hybrid DFT (HSE06) predicts that a (001) film of Y3Cu2Zn4 (about 8 Å thick (on the ordered crystal's own axes)) has an electronic density of states near the Fermi level (within about 0.2 eV) of 0.763 states/eV per atom. DFT (r2SCAN) predicts that the (110) face of NiSn6Bi (C2/m) (thickness t = 3.4 Å) has a surface energy per unit area of 0.63 J m⁻². hybrid DFT (HSE06) predicts that AuSnBi (F-43m) has a calculated E_gap of 0.00 eV. r²SCAN+rVV10 gives the (110) face of Co3CuAl4 (P4/mmm) (thickness t = 6.0 Å) a workfunction of 4.88 eV. HLE16 gives Sc substituting for Sr (6-fold site) in Sr2Ta2O7 (Cmcm) (12.5% Sc) a calculated max. energy gap near EF of 2.900 eV and a calculated occupied-unoccupied gap of 0.000 eV. As measured, undoped Sr2Ta2O7 (Cmcm) has a band gap of 4.6 eV (powder). DFT (PBEsol) predicts that ScHfAg4 (P4/mmm) (remark: without LO-TO splitting) has a top zone-centre optical mode of 226 cm^-1. GW (G₀W₀@r²SCAN) predicts that a neutral vacant Se site (site 2 of 4) in Cd7HgS4Se4 (P1) (supercell of 32 atoms) has a calculated max. energy gap near EF of 1.834 eV and a calculated occupied-unoccupied gap of 1.834 eV. r²SCAN+rVV10+SOC gives the (110) face of Zr4AuAg (P4/mmm) (thickness t = 9.2 Å) a workfunction of 3.88 eV. HISS predicts that a neutral Ga vacancy (3-fold site) in YGa6 (P4/nbm) (28-atom cell) has an electronic density of states near the Fermi level (within about 0.4 eV) of 0.214 states/eV per atom. DFT (r2SCAN) predicts that a neutral vacant Ni site (12-fold site) in SrNi6P2 (P4/mmm) (supercell of 36 atoms) has an average outward relaxation of the first-neighbor shell around the defect of -0.055 Å and a max. displacement of host atoms of 0.137 Å. vdW-DF gives SrPd2Al (Pmmn) an electronic density of states near the Fermi level (within about 0.2 eV) of 0.330 states/eV per atom. MS-PBEl predicts that Al5AsSb4 (Imm2) has a conduction-band effective mass of 0.38 m_e. N12 predicts that the (001) face of Hf5Ru6Sn (Immm) (thickness t = 20.4 Å) has an electronic density of states near the Fermi level (within about 0.2 eV) of 0.382 states/eV per atom. DFT (r2SCAN) predicts that In substituting for Sn in SnGe6Se3Te4 (Cm) (1 in 4) (remark: doubtful: it includes the strain energy of another functional's geometry) has a substitution energy of -0.04 eV. MS-B86bl predicts that Ta substituting for V in NaVO2F2 (P21) (1 in 4) (remark: doubtful: it includes the strain energy of another functional's geometry) has a substitution energy of -1.78 eV. MS1 predicts that Y6In3O2 (I4/mmm) has an electronic density of states near the Fermi level (within about 0.4 eV) of 0.511 states/eV per atom.